Simulation summary

crystal	space group	case	functional	substitution energy [eV]
Cr2Ti6C3N5	#1	point defect O_N (site 4 of 5), 1/10 substitution	DFT-r2SCAN	-1.75